With B3LYP-D4/C-PCM with no outer waters, we obtain for the [Ru(C2H7NO)2(H2O)2]2+ cation in aqueous media (octahedral, singlet, ligand bound by 2 alcohol OH and 2 amine N, protonated at coordinated alcohol O ×2; ligand, in any protonation state: ethanolamine) a shortest interatomic distance from Ru to the ligand's amine N of 2.090 Å, a longest ligand Ru–N(amino) bond distance of 2.095 Å, a shortest bond length from Ru to the ligand's alcohol OH of 2.135 Å, a longest bond length from Ru to the ligand's alcohol OH of 2.180 Å, a shortest Ru–O(aqua) bond length of 2.147 Å and a maximum Ru–O distance to coordinated water of 2.199 Å.

With RPBE, we obtain for Cl diffusion along the Rh(111)/Si-terminated 3C-SiC(111) coincidence interface (matched at 4:3 surface cells, rotated by 30°, SiC strained by 0.7% and 0.7%) (remark: the same calculation in r2SCAN missed its lab check; an idealized interface; may depend on the cell's width) a Cl interstitial/interstitialcy migration energy, [-101] direction of 1.26 eV and a Cl interstitial/interstitialcy migration energy, [1-21] direction of 1.26 eV.